DFT results

formula, system, functional, remark, segregation energy from its most stable site in bulk Ru (negative if bound) [eV]
interstitial N at the (10 -6 -4 1)/(8 -6 -2 -9) asymmetric grain boundary (70°) of hcp Ru, "130 sites prescreened with a machine-learned potential, this one at rank 67 from the most stable, 0.99 solute atoms per square nanometre", RPBE, not checked against measurements, -0.60